Calculated properties

1. a free-standing (111) film of 6 cation layers cut from monoclinic (P21/c) HfO2, bare, doped with 2 Al for Hf and 1 O vacancy per 49 Å² cell, dopants in the outermost cation layer: one-shot HSE06 on r2SCAN+rVV10 orbitals and geometries (remark: the same calculation in r2SCAN+rVV10 missed its lab check) segregation energy E_seg relative to the slab centre (negative = favourable) -0.940 eV per Al
2. Ru(0001) (clean), band of the symmetric W-F stretch of F bonded to Ru and W (one mode per cell) at the reacting site before the step WF5* → WF4* + F* (earlier: WF6 dissociates at its bond to F), cell area 1.0 nm²: PBEsol (remark: such values missed their lab check in r2SCAN+rVV10) wave number (harmonic) 523 cm-1
3. gaseous AlH2(OMe), name: dihydrido(methoxo)aluminium: G0W0@ωB97X-D3(BJ)//ωB97X-D3(BJ) (remark: not checked against measurements) binding energy of occupied level 8, counted from the highest, with levels of like energy grouped 22.4 eV, binding energy of occupied level 9, counted from the highest, with levels of like energy grouped 30.6 eV
4. ZnInGaO4 (R3m), vacancy on Zn's site, ordered model, charge -2: r2SCAN + T-matrix (remark: not checked against measurements; the defect's scattering is probably a little low; a charged defect's resonance can depend on the cell's size; the real, disordered material conducts heat much less well; a lower structure may have been missed; this charge state may not be the stable one) frequency of the lowest phonon-scattering resonance, sharp or broad, determined from scattering phase shifts 2.4 THz
5. palladium silicide (P6̄2m, No. 189), migration of the Mn interstitial: r2SCAN (remark: not checked against measurements) in-plane migration barrier, (001) plane 2.98 eV, upper-bound activation energy for migration in three dimensions 3.46 eV, dissolution energy of Mn at the rate-limiting saddle point (reference: bulk manganese) 3.18 eV
6. bare Rh(111), Co atom (bonded to H and 4 C, and to 3 Rh of the surface) of intact adsorbed CoCp2, coverage 1.01 per nm²: PBEsol ΔSCF on r2SCAN+rVV10 geometries (remark: its lab check passed, but had no case like this; partly dissociated, with a bond stretched by over 18%; includes a rearrangement of the slab; its calibration, in a metal, may not carry over; about the mean of a spin-split line; less sure for a transition metal in a compound) Co 2p3/2 BE (vs. E_F, one-point calibration to experiment) 777.70 eV
7. HNMe2 adsorbed on bare Si(111), with adatoms and rest atoms (2×2), coverage 0.65 per nm², intact: r2SCAN+rVV10 distortion energy of the surface on adsorption 0.09 eV, deformation energy of the adsorbate 0.06 eV, E_int between the deformed adsorbate and surface -1.51 eV, nonlocal dispersion contribution to the adsorption energy -0.20 eV
8. bare monoclinic-phase ZrO₂ (1̄11) substrate, C atom (bonded to N and 2 C; one of 2 alike) of intact adsorbed benzotriazole, θ = 0.75 nm⁻²: HSE06 ΔSCF on r2SCAN+rVV10 geometries (remark: not checked against measurements) core-level C 1s binding-energy shift (relative to C bonded to N and 2 C in gaseous benzotriazole, a mean over 2 such atoms) 0.32 eV
9. amorphous In-Ga-Zn oxide (In:Ga:Zn = 3:1:1), O atom (bonded to 3 In and 1 Zn; 2.97 Å from the defect) at an O vacancy holding one H (charge +1; as H on metal; the missing O was bonded to 2 In, 1 Ga and 1 Zn; nearest metals Ga at 1.8 Å, Zn at 2.3 Å, In at 2.6 Å, In at 2.9 Å and In at 3.1 Å): r2SCAN (remark: not checked against measurements; a learned potential made the glass; without the cell's charged background, about 0.2 eV higher per unit of positive charge; with the core hole its sign may differ) O 1s binding energy shift without final-state effects, relative to the O average in the defect-free film 0.17 eV, defect-induced initial-state shift in the O 1s binding energy of the same atom 0.06 eV
10. monoclinic HfO2 (P21/c), S on O's site next to Ti on Hf's site, charge +1, spin 1/2, on the O site with 3 Hf at a mean 2.08 Å, about C1 symmetry, nucleus: O with 3 Hf at 2.12 to 2.24 Å and 1 Ti at 2.45 Å, 2.72 Å from the atom with the most spin: DD-PBE0 on HSE06 geometries (remark: this charge is never the stable one) ¹⁷O Fermi contact term -6.48 MHz, A_dip(¹⁷O) (A∥ = A_iso + 2A_dip) -4.37 MHz, electric quadrupole interaction constant eQV_zz/h of O-17 0.46 MHz, local spin population from Voronoi analysis 0.027 electrons
11. boron nitride (F4̄3m, No. 216), Va_{B}–C_{B} center, charge -1, spin 1/2, about Cs symmetry, nucleus: N with 3 B at 1.51 to 1.52 Å, with the most spin: HSE06 principal component of A(¹⁴N) with the smallest absolute value 19.9 MHz, intermediate-magnitude principal value of the ¹⁴N hyperfine tensor 20.0 MHz, A(¹⁴N) principal value (largest in magnitude) 126 MHz, core spin-polarisation contribution to the ¹⁴N Fermi contact term -34.9 MHz
12. α-cristobalite SiO₂(101) slab bearing 4.9 single silanols (≡Si-OH) per square nanometer of surface, band of the torsion of OH bonded to Si (mixed with the C-O stretch of O bonded to Al and C; Al-O stretch of O bonded to Al and C; the higher in wavenumber of 2 such; one mode per cell) at the reacting site after the step O-SiMe3* + AlMe2(OiPr) → O-AlMe(OiPr)* + SiMe4 (earlier: SiMe3(NMe2) binds at O-H and loses NMe2 as HNMe2), cell area 1.6 nm²: PBEsol (remark: such values missed their lab check in r2SCAN+rVV10; the product may have lower forms) wave number (harmonic) 1063 cm-1
13. amorphous ternary oxide containing gallium and zinc in a mole ratio of 2 to 1, Ga atom (bonded to 5 O at 1.88 to 2.21 Å), sample 4, generated by quenching, no defect introduced: HSE06 on r2SCAN geometries (remark: such values missed their lab check; a learned potential made the glass) quadrupole interaction constant C_Q of the ⁷¹Ga nucleus -13.0 MHz
14. 4H-silicon carbide (P6₃mc, No. 186), Be_{Si}–Be_{Si} center, ground-state structure at each charge state q: HSEsol (remark: the pair may not be bound; not checked against measurements) trap level E_t − E_v (−1/−2) 0.84 eV, pressure coefficient of ε(-1/-2) − E_V -2 meV/GPa, pressure coefficient of E_C − ε(-1/-2) 4 meV/GPa
15. splitting of chemisorbed CCHCHCHC into adsorbed CCHCHCC and a hydrogen adatom on Si-terminated Mo₅Si₃(110): rev-vdW-DF2 (remark: this method missed its lab check; the barrier may be too low, as DFT didn't follow the whole path; a much lower path may exist) activation energy from the adsorbed reactant 1.50 eV
16. Ge dangling bond bonded to two Si atoms and one Ge atom near the interface between SiO₂ and fully relaxed Si₀.₅Ge₀.₅(001), 0.9 Å into the Si0.5Ge0.5 from interface 1, total charge 0, reaction: Ge-H + H2O → Ge-OH + H2: r2SCAN (remark: one path at one site in one model; not checked against measurements) forward reaction barrier 2.20 eV, barrier height for the reverse reaction 0.89 eV, reaction energy 1.31 eV